Task: estimate the r2SCAN meta-GGA result for Pb2MgSSe2 [Imm2].
Answer: ΔEf -0.9 eV atom⁻¹